* ZnInGaO4 (R3m, #160), hafnium substitutional on zinc, ordered model, q = +2, n_def = 1×10²⁰ cm⁻³, without phonon-carrier scattering: r2SCAN + T-matrix and Boltzmann transport (remark: this method missed its lab check on dopants that give free carriers; the defect's scattering is probably a little low; the real, disordered material conducts heat much less well) c-axis lattice thermal conductivity κL at 300 K 14.6 W/m-K
* 4H-SiC (P63mc, #186), niobium substitutional on silicon, 4H polytype, quasi-cubic Si site, q = -1, spin moment 2 μB, defect density 1e20 cm⁻³, without phonon-carrier scattering, isotropic average: r2SCAN + T-matrix and Boltzmann transport (remark: this method missed its lab check on dopants that give free carriers; the defect's scattering is probably a little low; leaves out scattering by the defect's spin or reorientation; rough, as its electronic state depends on the k-points) κL (300 K, boundary MFP 20 nm) 24.9 W/m-K, κL (300 K, boundary MFP 100 nm) 51.2 W/m-K, κL (300 K, boundary MFP 1000 nm) 81.7 W/m-K
* rutile SnO2 (P42/mnm), interstitial Ni, charge +2, 2 unpaired electrons, no free-carrier scattering, 1e20 defects/cm³, averaged over directions: PBEsol (partly with r2SCAN force constants) + T-matrix and Boltzmann transport (remark: the same calculation in r2SCAN missed its lab check on dopants that give free carriers; the defect's scattering is probably a little low; leaves out scattering by the defect's spin or reorientation) κL (300 K, boundary MFP 20 nm) 8.68 W/m-K, κL (300 K, boundary MFP 100 nm) 14.7 W/m-K, κL (300 K, boundary MFP 1000 nm) 21.9 W/m-K
* zinc-blende AlP (F-43m, #216), iron substitutional on aluminum, charge state 0, 5 unpaired spins: PBEsol (partly with r2SCAN force constants) + T-matrix and Boltzmann transport (remark: the same calculation in r2SCAN missed its lab check; leaves out scattering by the defect's spin or reorientation) phonon thermal conductivity at 300 K and a defect density of 1 × 10¹⁷ cm⁻³ 82.6 W/m-K, κL at 300 K with 1 × 10¹⁸ defects/cm³ 82.0 W/m-K, kL (300 K, defect conc. 1e19 cm⁻³) 76.9 W/m-K, phonon thermal conductivity at 300 K and a defect density of 1 × 10²⁰ cm⁻³ 53.7 W/m-K, kL (300 K, defect conc. 1e21 cm⁻³) 23.7 W/m-K
* monoclinic HfO2, arsenic substitutional on oxygen, O_3c site, defect charge +1, As relaxed to an interstitial-like position next to the vacated site, n_def = 1×10²⁰ cm⁻³, without scattering by free carriers, axis convention a < b < c: HSE06 (partly with r2SCAN force constants) + T-matrix and Boltzmann transport (remark: the same calculation in r2SCAN missed its lab check on dopants that give free carriers; the defect's scattering is probably a little low; the host's anharmonic force constants fit less well than usual) κL along a at 300 K 9.72 W/m-K, κL along b at 300 K 9.91 W/m-K, κph (⊥ ab, T = 300 K) 8.46 W/m-K
* β-Ga2O3 (C2/m), Ba on Ga's site, tetrahedral Ga site, charge -1, no free-carrier scattering, 1e20 defects/cm³, averaged over directions: PBEsol (partly with r2SCAN force constants) + T-matrix and Boltzmann transport (remark: the same calculation in r2SCAN missed its lab check on dopants that give free carriers; the defect's scattering is probably a little low) κL (300 K, boundary MFP 20 nm) 4.40 W/m-K, κL (300 K, boundary MFP 100 nm) 6.06 W/m-K, κL (300 K, boundary MFP 1000 nm) 8.21 W/m-K
* Si, cobalt interstitial defect, defect charge +1, spin moment 2 μB, concentration 1·10²⁰ cm⁻³, neglecting scattering by free electrons and holes: PBEsol (partly with r2SCAN force constants) + T-matrix and Boltzmann transport (remark: the same calculation in r2SCAN missed its lab check on dopants that give free carriers; leaves out scattering by the defect's spin or reorientation; sensitive to a small gap between the defect's levels) lattice thermal conductivity κL at 300 K with the defect modeled as a massless force-constant perturbation 109 W/m-K